Computed values

Crystal & Symmetry & System & Method & Remark & Density of states within about 0.2 eV of the Fermi level [states/eV per atom] \\
\hline
Zr$_{2}$S & P6$_{3}$/mmc & at p = 2.5 GPa & OFR2 & - & 0.414 \\
Yb$_{3}$InC & Pm$\bar{3}$m & - & r2SCAN meta-GGA & doubtful: two programs disagree under PBEsol & 1.391 \\